Simulation summary

Crystal; Symmetry; System; Method; Average displacement of first-nearest-neighbor atoms away from the defect site [Å]; Maximum change in position of a host atom [Å]
Al5As7GaIn; #1; neutral V(As) (site 3 of 7), supercell size: 28 atoms; PBE; -0.240; 0.616